At the DD-PBE0 level, Ge self-diffusion in bulk diamond-cubic Ge (in the 0 charge state) (remark: not checked against measurements) shows a migration barrier of the Ge vacancy of 0.18 eV and a migration barrier of the Ge self-interstitial of 0.72 eV.